At the RPBE//rev-vdW-DF2 level, N adlayer on the Ir(100) surface (simulation cell of 1.19 nm² in the surface plane) (remark: lies above a mixture of thinner and denser layers in rev-vdW-DF2) shows an average formation energy per adsorbate at a coverage of 3.4 nm⁻², relative to gas-phase N₂ of 0.25 eV. At the optB88-vdW//rev-vdW-DF2 level, CH₃O-covered Al-terminated Ni₂Al₃(101̄1) (simulation cell of 1.21 nm² in the surface plane) (remark: not checked against measurements; the surface itself rearranges; at best metastable in rev-vdW-DF2; may be far too high, as forms that rebuild the surface were set aside) shows a Ē_f per adsorbate (θ = 13.2 nm⁻², zero of energy: CH₄(g), H₂O(g), H₂(g)) of 0.34 eV. According to optB88-vdW//rev-vdW-DF2, an adlayer of HfCp on Si-terminated HfSi(210) (axes b < c < a) (2.14 nm² cell) (remark: not checked against measurements) has an average formation energy per adsorbate with respect to solid Hf, CH₄ gas and H₂ gas, 0.5 adsorbates/nm² of 4.38 eV, an average formation energy per adsorbate with respect to solid Hf, CH₄ gas and H₂ gas, 3.3 adsorbates/nm² of 4.20 eV, an average formation energy per adsorbate with respect to solid Hf, CH₄ gas and H₂ gas, 3.7 adsorbates/nm² of 4.17 eV, an average formation energy per adsorbate with respect to solid Hf, CH₄ gas and H₂ gas, 4.2 adsorbates/nm² of 4.40 eV and an average formation energy per adsorbate with respect to solid Hf, CH₄ gas and H₂ gas, 4.7 adsorbates/nm² of 4.57 eV. At the RPBE//rev-vdW-DF2 level, Cp/Al-terminated NiAl(100) (simulation cell of 1.49 nm² in the surface plane) (remark: not checked against measurements) shows a mean formation energy per adsorbate at 0.7 per nm², against CH₄(g) and H₂(g) of 5.26 eV, a mean formation energy per adsorbate at 1.3 per nm², against CH₄(g) and H₂(g) of 5.35 eV, a mean formation energy per adsorbate at 2.0 per nm², against CH₄(g) and H₂(g) of 5.43 eV, a mean formation energy per adsorbate at 2.7 per nm², against CH₄(g) and H₂(g) of 5.50 eV, a mean formation energy per adsorbate at 3.3 per nm², against CH₄(g) and H₂(g) of 5.93 eV and a mean formation energy per adsorbate at 4.0 per nm², against CH₄(g) and H₂(g) of 6.21 eV. According to optB88-vdW//rev-vdW-DF2, an adlayer of atomic Si on Al/Cu-terminated η2-CuAl(001) (axes b < c < a) (simulation cell of 1.23 nm² in the surface plane) (remark: not checked against measurements; lies above a mixture of thinner and denser layers in rev-vdW-DF2) has a mean formation energy per adsorbate at 8.1 per nm², against SiH₄(g) and H₂(g) of 0.04 eV. At the r2SCAN+rVV10//rev-vdW-DF2 level, an adlayer of OH on Al/Cu-terminated θ-CuAl₂(101) (simulation cell of 1.41 nm² in the surface plane) (remark: not checked against measurements; the surface itself rearranges; at best metastable in rev-vdW-DF2; may be far too high, as forms that rebuild the surface were set aside) shows a mean formation energy per adsorbate at 12.1 per nm², against H₂O(g) and H₂(g) of -1.40 eV. At the optB88-vdW//rev-vdW-DF2 level, SiCl-covered Rh(100) (simulation cell of 1.16 nm² in the surface plane) (remark: at best metastable in rev-vdW-DF2; a forced packing, past saturation) shows a Ē_f per adsorbate (θ = 11.2 nm⁻², zero of energy: SiH₄(g), HCl(g), H₂(g)) of -2.62 eV. According to rev-vdW-DF2, CN on RuAl(110) with mixed Al/Ru termination (simulation cell of 1.01 nm² in the surface plane) (remark: not checked against measurements; at best metastable in rev-vdW-DF2; a forced packing, past saturation) has a Ē_f per adsorbate (θ = 13.8 nm⁻², zero of energy: CH₄(g), NH₃(g), H₂(g)) of 3.33 eV. According to r2SCAN+rVV10//rev-vdW-DF2, a CHC adlayer on Al-terminated D0₂₃ ZrAl₃(110) (simulation cell of 1.47 nm² in the surface plane) (remark: not checked against measurements) has a mean formation energy per adsorbate at 0.7 per nm², against CH₄(g) and H₂(g) of 3.44 eV, a mean formation energy per adsorbate at 2.7 per nm², against CH₄(g) and H₂(g) of 3.32 eV and a mean formation energy per adsorbate at 4.1 per nm², against CH₄(g) and H₂(g) of 3.33 eV. According to rev-vdW-DF2, an adlayer of dmap on Ni/Si-terminated NiSi(010) (axes b < a < c) (1.73 nm² cell, dmap: 1-dimethylamino-2-propoxide) (remark: not checked against measurements) has an average formation energy per adsorbate at a coverage of 4.0 nm⁻², relative to gas-phase CH₄, H₂O, NH₃ and H₂ of 3.39 eV.